We ran DFT-r2SCAN on LiAgIn4Se6I2 (P1) (remark: doubtful: it includes the strain energy of another functional's geometry) and found that its enthalpy of mixing ΔH$_{mix}$ from the Cm end members AgIn$_{2}$Se$_{3}$I and LiIn$_{2}$Se$_{3}$I is -0.134 meV atom⁻¹.